Computed values

crystal	symmetry	functional	net magnetic moment μ [μ_B/atom]
orthorhombic Ga5InN6	Pmn21	HSE06	0.00
ScIr2In	Fm-3m	r2SCAN	0.00
CuBe2	Fd-3m	r2SCAN	0.00
NaCdPO4	Pnma	r2SCAN+rVV10	0.00
KTlSe	P3m1	r2SCAN+rVV10	0.00
trigonal Bi8Sb	P-3m1	r2SCAN+rVV10	0.00
monoclinic BiCd(OH)Te2·5H2O	Cm	optB86b-vdW	0.00
CsAu4Ga4	I4/m	r2SCAN	0.00